First-principles data

At the DFT-HSE06 level, tetragonal B2AsN (P-4m2) (+0.5% biaxial strain parallel to (001)) shows a calculated band gap of 0.67 eV. At the DFT-HSE06 level, Na5CuSb2 (R-3m) shows a calculated band gap of 0.95 eV.